Computed values

monoclinic GaAlN2 (Cm, no. 8), +2% equibiaxial strain in (100), other strain components zero | PET-OMat-S (machine-learned potential) | energy relative to the unstrained cell: 11.66 meV/atom | mean in-plane stress, positive in tension: 8.013 GPa
half-Heusler TiPtGe (F-43m), +0.5% biaxial strain in the (111) plane | PET-MAD-S 1.6 (machine-learned potential) | energy relative to the unstrained cell: 0.849 meV/atom | mean in-plane stress, positive in tension: 1.488 GPa
monoclinic SiGe5N8 (Pm, no. 6), -0.75% uniaxial strain parallel to [001] | DFT-PBEsol | energy relative to the unstrained cell: 0.471 meV/atom | uniaxial stress, positive in tension: -1.634 GPa
NbTi3O8 (P2/m), +1% biaxial strain in the (010) plane, other dimensions held | SevenNet-l3i5 (machine-learned potential) | energy relative to the unstrained cell: 2.843 meV/atom | mean in-plane stress, positive in tension: 4.018 GPa
Ge2Sb2Te5 (Cm), -1.2% uniaxial strain along [001] | DFT-PBEsol | energy relative to the unstrained cell: 1.066 meV/atom | uniaxial stress, positive in tension: -0.935 GPa
α-chromic oxide, (0001) biaxial strain, ε = +1% | rigid-ion Morse (force field) | energy relative to the unstrained cell: 2.452 meV/atom | mean in-plane stress, positive in tension: 3.971 GPa
trigonal CoZnOS (P3m1, no. 156), (0001) biaxial strain, ε = -1.2% | MACE-MPA-0 (machine-learned potential) | energy relative to the unstrained cell: 1.594 meV/atom | mean in-plane stress, positive in tension: -1.339 GPa
rhombohedral Ge3Si3N8 (R3, no. 146), -3.6% equibiaxial strain in (0001), other strain components zero | PET-OMAD-S (machine-learned potential) | energy relative to the unstrained cell: 49.09 meV/atom | mean in-plane stress, positive in tension: -22.33 GPa
calcite-type ScBO3 (R-3c), +3.6% shear strain between [0001] and [1-100] | DFT-PBEsol | energy relative to the unstrained cell: 3.120 meV/atom | shear stress: 2.746 GPa
monoclinic Na2CuF4 (P21/c, no. 14), +1.5% equibiaxial strain in (100), other strain components zero | PET-OMat-S (machine-learned potential) | energy relative to the unstrained cell: 1.845 meV/atom | mean in-plane stress, positive in tension: 1.489 GPa
monoclinic SnPtS4 (P2/m, no. 10), -2.25% equibiaxial strain in (001), other strain components zero | MACE-MPA-0+D3(BJ) (machine-learned potential) | energy relative to the unstrained cell: 8.510 meV/atom | mean in-plane stress, positive in tension: -3.075 GPa
monoclinic In2Al2BAs5 (Cm, no. 8), (001) biaxial strain, ε = -3% | DFT-PBEsol | energy relative to the unstrained cell: 15.58 meV/atom | mean in-plane stress, positive in tension: -3.771 GPa
orthorhombic TiSnS4 (Imma, no. 74), -1% uniaxial strain parallel to [010] | DFT-PBE | energy relative to the unstrained cell: 0.466 meV/atom | uniaxial stress, positive in tension: -0.586 GPa
rutile stannic oxide, +1.5% uniaxial strain parallel to [001] | MACE-MPA-0 (machine-learned potential) | energy relative to the unstrained cell: 2.221 meV/atom | uniaxial stress, positive in tension: 3.777 GPa
tetragonal KInClBr (P4mm, no. 99), +2% equibiaxial strain in (100), other strain components zero | MACE-MPA-0 (machine-learned potential) | energy relative to the unstrained cell: 2.427 meV/atom | mean in-plane stress, positive in tension: 0.563 GPa
orthorhombic WCrGe2Si2 (Amm2, no. 38), (001) biaxial strain, ε = +2% | SevenNet-0 (machine-learned potential) | energy relative to the unstrained cell: 8.529 meV/atom | mean in-plane stress, positive in tension: 4.844 GPa
orthorhombic BaSrHf2O6 (Cmmm, no. 65), +1.5% strain along [100], no Poisson relaxation | MACE-MPA-0 (machine-learned potential) | energy relative to the unstrained cell: 2.524 meV/atom | uniaxial stress, positive in tension: 3.502 GPa
tetragonal Mg2SnSiN4 (I-4, no. 82), (001) biaxial strain, ε = +1.5% | DFT-PBEsol | energy relative to the unstrained cell: 2.149 meV/atom | mean in-plane stress, positive in tension: 1.941 GPa
trigonal GaAlSeS (P3m1, no. 156), (0001) biaxial strain, ε = +2.4% | MACE-MPA-0+D3(BJ) (machine-learned potential) | energy relative to the unstrained cell: 8.872 meV/atom | mean in-plane stress, positive in tension: 2.421 GPa
trigonal W2SeTe3 (P3m1, no. 156), (0001) biaxial strain, ε = +3.6% | rVV10 | energy relative to the unstrained cell: 29.23 meV/atom | mean in-plane stress, positive in tension: 4.898 GPa
In2GaAl2As5 (R3m), -2% biaxial strain in the (11-20) plane | DFT-PBEsol | energy relative to the unstrained cell: 8.208 meV/atom | mean in-plane stress, positive in tension: -2.630 GPa
triclinic Mg4SnGeSi2N8 (P1, no. 1), -2% uniaxial strain parallel to [001] | MACE-MPA-0 (machine-learned potential) | energy relative to the unstrained cell: 2.780 meV/atom | uniaxial stress, positive in tension: -3.787 GPa
wurtzite GaAs (P63mc), +1.5% uniaxial strain along [0001] | MACE-MPA-0+D3(BJ) (machine-learned potential) | energy relative to the unstrained cell: 2.230 meV/atom | uniaxial stress, positive in tension: 2.052 GPa
BiSb3S2Te4 (R3m), -2.4% biaxial strain in the (001) plane | PET-OMat-S+D3(BJ) (machine-learned potential) | energy relative to the unstrained cell: 5.872 meV/atom | mean in-plane stress, positive in tension: -1.205 GPa
CSi7 (Amm2), +1% uniaxial strain along [010] | PET-OMat-S (machine-learned potential) | energy relative to the unstrained cell: 1.050 meV/atom | uniaxial stress, positive in tension: 1.909 GPa
Fe3PdN (Pm-3m), -1.5% biaxial strain in the (001) plane | DFT-PBEsol (remark: doubtful) | energy relative to the unstrained cell: 6.667 meV/atom
orthorhombic K2CuSb (Cmcm, no. 63), (001) biaxial strain, ε = +1% | PET-OMAD-S (machine-learned potential) | energy relative to the unstrained cell: 0.645 meV/atom | mean in-plane stress, positive in tension: 0.320 GPa
CuPt-ordered GaAlAs2 (R3m, no. 160), (0001) biaxial strain, ε = +1.2% | SCAN | energy relative to the unstrained cell: 3.337 meV/atom | mean in-plane stress, positive in tension: 1.997 GPa
wurtzite aluminum nitride, -1.5% uniaxial strain parallel to [11-20] | DFT-r2SCAN (remark: doubtful: it includes the strain energy of another functional's geometry) | energy relative to the unstrained cell: 0.118 meV/atom
tetragonal Ba2ZrTiO6 (P4/mmm, no. 123), +2% equibiaxial strain in (110), other strain components zero | DFT-r2SCAN | energy relative to the unstrained cell: 12.63 meV/atom | mean in-plane stress, positive in tension: 7.351 GPa
Hf2Zr2C3N (R3m), +3% uniaxial strain along [0001] | MACE-MPA-0 (machine-learned potential) | energy relative to the unstrained cell: 14.97 meV/atom | uniaxial stress, positive in tension: 12.39 GPa
CuPt-ordered InGaAs2 (R3m), +3.6% biaxial strain in the (0001) plane | DFT-PBE | energy relative to the unstrained cell: 22.59 meV/atom | mean in-plane stress, positive in tension: 3.546 GPa